Calculated properties

vdW-DF2 run on ClF₃/W(110), clean surface, coverage 0.88 per nm², reacted: split into Cl (on W) and 3 × F (on W), 3 Cl-F bonds opened finished: shortest bond from adsorbate Cl to surface W = 2.56 Å